Computed values

Q: What does r2SCAN give for the (001) surface of TaPd2 [I4/mmm] (8.4 Å film)?
A: The average nearest-neighbor distance is 2.724 Å, the slab thickness between the outermost nuclei is 6.859 Å and the separation of the closest pair of atoms is 2.722 Å.

Task: estimate the r2SCAN result for a (311) slab of fcc Ir [No. 225] (13.9 Å slab).
Answer: average nearest-neighbor distance 2.642 Å, slab thickness between the outermost nuclei 12.37 Å and separation of the closest pair of atoms 2.595 Å

Q: What does r2SCAN give for the (111) surface of La6In2N [Fm-3m] (5.8 Å film)?
A: The average nearest-neighbor distance is 2.733 Å, the slab thickness between the outermost nuclei is 3.031 Å and the separation of the closest pair of atoms is 2.511 Å.

Q: What does PBEsol give for the (001) surface of LaTaO4 [I41/a] (5.7 Å film)?
A: The average nearest-neighbor distance is 1.952 Å, the slab thickness between the outermost nuclei is 4.568 Å and the separation of the closest pair of atoms is 1.842 Å.

Q: What does r2SCAN give for a (10-10) slab of NbCu2 intermetallic [No. 194] (12.5 Å slab)?
A: The average nearest-neighbor distance is 2.507 Å, the slab thickness between the outermost nuclei is 11.30 Å and the separation of the closest pair of atoms is 2.362 Å.

Task: estimate the r2SCAN result for a (101) slab of Hf2TaGe2 (hafnium tantalum germanide) [No. 127] (9.8 Å slab).
Answer: average nearest-neighbor distance 2.633 Å, slab thickness between the outermost nuclei 9.166 Å and separation of the closest pair of atoms 2.521 Å

Q: What does HSE06 give for a (001) slab of BrCsI2 [No. 62] (14.5 Å slab)?
A: The average nearest-neighbor distance is 3.033 Å, the slab thickness between the outermost nuclei is 14.86 Å and the separation of the closest pair of atoms is 2.754 Å.

Q: What does HSE06 give for a (110) slab of MgCuP (magnesium copper phosphide) [No. 216] (4.1 Å slab)?
A: The average nearest-neighbor distance is 2.433 Å, the slab thickness between the outermost nuclei is 2.054 Å and the separation of the closest pair of atoms is 2.393 Å.